Simulation summary

At the PBEsol level, TiAl₂SrO₆ in No. 155 (under an applied pressure of 7.5 GPa) shows a cell volume per atom of 9.6 Å3/atom.
According to PBEsol, GeSi₂O₆ in No. 5 (at the lattice parameters of SnSi₂O₆) (remark: doubtful) has an average of the 4 shortest interatomic distances from the Ge site of 1.764 Å.